At the HSE06 + spin-orbit coupling level, Sb4SiTe7 (P-3m1) shows a thermoelectric power of the undoped crystal parallel to the a axis at 600 K of 54 uV/K, a thermoelectric power of the undoped crystal parallel to the a axis at 900 K of 41 uV/K and an intrinsic S<sub>cc</sub>(600 K) of 296 uV/K.
According to HSE06, Br<sub>3</sub>Cl<sub>4</sub>Cs<sub>8</sub> (No. 12) has a computed bandgap energy of 0.60 eV.
At the HSE06 + spin-orbit coupling level, OPYZn (No. 166) shows an undoped electrical conductivity over relaxation time at 900 K of 4.1e-05 ×10¹⁸ per Ω m s.
At the r2SCAN level, AuLaPdY (No. 38) shows a V<sub>zz</sub> at the Au nucleus of 18.6 ×10²¹ V/m² and an Au quadrupolar asymmetry parameter η<sub>Q</sub> of 0.11.
According to r²SCAN with HSE06 band edges, V on Zr's site in Zr5Ti7O24 (Pc) (site 2a at 0 0.08 0, in the growth that favours it most) (remark: further charges may be stable; Its formation energy is below zero at every Fermi level, so either the crystal takes up this defect in bulk, or a competing phase that would limit it isn't listed) has a defect formation energy of the +1 charge state for E<sub>F</sub> at the valence band edge of -3.11 eV, a defect formation energy of the 0 charge state for E<sub>F</sub> at the valence band edge of -0.23 eV, a defect formation energy of the -1 charge state for E<sub>F</sub> at the valence band edge of 3.21 eV, a defect formation energy of the -2 charge state for E<sub>F</sub> at the valence band edge of 7.43 eV and a defect formation energy of the -3 charge state for E<sub>F</sub> at the valence band edge of 13.13 eV.
According to r2SCAN, Hg<sub>3</sub>Zr (No. 221) has a V<sub>zz</sub> at the Hg nucleus of 22.5 ×10²¹ V/m², a Hg quadrupolar asymmetry parameter η<sub>Q</sub> of 0.00, a magnitude of the Hg quadrupole coupling constant of 211 MHz and a highest pure quadrupole resonance frequency of mercury of 105 MHz.
At the r²SCAN with HSE06 band edges level, interstitial Ar in rutile TiO2 (P42/mnm) (in the growth that favours it most) (remark: further charges may be stable) shows a formation energy with the Fermi level at midgap of 6.46 eV.
According to r2SCAN, CaMg<sub>2</sub>Pt (No. 62) has a ħω of the lowest plasmon of 7.99 eV.